A neutral germanium monovacancy in Mg₂GeO₄ (No. 70) (28-site supercell) was studied in TPSS, where its net spin magnetic moment per cell equals 4 μ_B and its largest on-site spin moment equals 0.755 μ_B.
Substitutional antimony on the germanium site (site 2 of 2) in In₂Mg₃Ge₃N₈ (No. 81) (substituted fraction x = 1/6) was studied in SCAN, where its theoretical largest energy gap near the Fermi level equals 1.252 eV and its theoretical E_gap (HOMO-LUMO) equals 0.000 eV.
Substitutional phosphorus on the nitrogen site (site 5 of 5) in Zr₃Hf₄C₂N₅ (No. 107) (10% P doping) was studied in r2SCAN, where its density of states within about 0.4 eV of the Fermi energy equals 0.269 states/eV per atom.
Within r2SCAN, substitutional lead on the platinum site (11-fold site) in Pt₂Si (platinum silicide) (No. 157) (substituted fraction x = 1/18) is found to have a density of states within about 0.4 eV of the Fermi energy of 0.208 states/eV per atom.
The (110) surface of TiNb2CN2 (I4/mmm) (6.5 Å film) was studied in rev-vdW-DF2, where its theoretical energy gap equals 0.0 eV.
RuCuZn2 (Fm-3m) was studied in PET-OMat-S (machine-learned potential) (remark: without LO-TO splitting), where its top zone-centre optical mode equals 217 cm^-1.
A neutral titanium monovacancy in intermetallic TiIr₄Zn₂Ga (No. 123) (32-site supercell) was studied in SG4, where its density of states within about 0.4 eV of the Fermi energy equals 0.402 states/eV per atom.
Within WC, the (110) MnP-type PtSi surface (d_slab = 4.5 Å) (remark: doubtful: it includes the strain energy of another functional's geometry) is found to have a surface energy per unit area of 1.8 J m-2.
The (001) surface of YNiGe2 (Cmcm) (8.3 Å film) was studied in optPBE-vdW (remark: doubtful: it includes the strain energy of another functional's geometry), where its surface energy per unit area equals 1.0 J m-2.
Within PBEsol, intermetallic Ca₄RhAg₃ (No. 166) is found to have a volume of 23 A^3/atom.
1T-PtS₂ was studied in HSE06+D3(BJ), where its theoretical energy gap equals 1.1 eV. In the lab, it shows a band gap of 0.95 eV.
Within EAM (force field), the (101) intermetallic MgZr₃Co₂ surface (No. 123) (d_slab = 8.8 Å) is found to have a surface energy per unit area of 1.8 J m-2.
intermetallic SrAu₃Zn₂ (No. 191) was studied in rMS-RPBEl, where its density of states within about 0.4 eV of the Fermi energy equals 0.379 states/eV per atom.
Within r2SCAN+rVV10, Zr₂N (zirconium nitride) (No. 141) is found to have a volume of 16 A^3/atom.
The (10-10) face of La₆GaSb₂ (lanthanum gallium antimonide) (No. 189) (d_slab = 22.1 Å) was studied in HISS, where its theoretical energy gap equals 0.0 eV.
the (110) intermetallic La₂AgCu surface (No. 123) (d_slab = 13.1 Å) was studied in HISS, where its density of states within about 0.2 eV of the Fermi energy equals 0.778 states/eV per atom.